When Vac_C× (site 1 of 6) in trigonal ordered Sn0.5Si0.5C [P3m1] (36-atom cell, chemical potentials of the pure elements) is calculated with PET-OMat-S+D3(BJ) (machine-learned potential), the defect formation energy is 0.58 eV.
When Vac_Cu× in monoclinic CuAl6 [C2/m] (Al-rich limit, 35-atom supercell) is calculated with PET-MAD-S 1.6 (machine-learned potential), the defect formation energy is 0.69 eV.
We ran DFT (PBE) on Vac_Te× (next to 1 Bi and 2 Sb) in triclinic BiSb3Se3Te3 [P1] (30-atom cell, chemical potentials of the pure elements) and found that its defect formation energy is 1.18 eV.
When a neutral As-on-Sb antisite in Al4PAs2Sb [P-42m] (64-atom cell, from the pure elements) is calculated with r2SCAN meta-GGA, the defect formation energy is -1.02 eV.
We ran DFT (PBE) on a neutral S vacancy (5-fold site) in La4MgOS6 [P63mc] (24-atom cell, from the pure elements) and found that its defect formation energy is 3.87 eV.
When La_Bi× in tetragonal LaBiAl2O6 [I-42m] (40-atom cell, chemical potentials of the pure elements) is calculated with DFT (PBEsol), the defect formation energy is -6.30 eV.
When Vac_N× (site 1 of 2) in β-Ge3N4 (N-rich limit, 28-atom supercell) is calculated with optB86b-vdW (remark: doubtful: it includes the strain energy of another functional's geometry), the defect formation energy is 2.66 eV.
When a neutral Zn vacancy (site 1 of 3) in CdZn3O4 [P3m1] (32-atom cell, from the pure elements) is calculated with DFT (PBE), the defect formation energy is 5.08 eV.
When H_i× in trigonal Te (27-atom cell, chemical potentials of the pure elements) is calculated with DFT (PBEsol) (remark: doubtful: it includes the strain energy of another functional's geometry), the defect formation energy is 1.28 eV.
When a neutral Zn vacancy (12-fold site) in SrZn13 [Fm-3c] (28-atom cell, Zn-rich) is calculated with PW91 (remark: doubtful: it includes the strain energy of another functional's geometry), the defect formation energy is -0.39 eV.
We ran DFT-LDA on In_Al× in rhombohedral ordered In1.5Al0.5O3 [R3] (40-atom cell, chemical potentials of the pure elements) (remark: doubtful) and found that its defect formation energy is 4.14 eV.
When a neutral Ni-on-Co antisite in MnCoNi6 [P4/mmm] (32-atom cell, from the pure elements) is calculated with DFT (PBEsol), the defect formation energy is -0.01 eV.